{"formula": "trirutile-type magnesium ditantalate", "case": "compare: structure", "xc": "RPBE against the same structure relaxed again", "energy in RPBE above the lower structure in its try's report [meV per atom]": 9}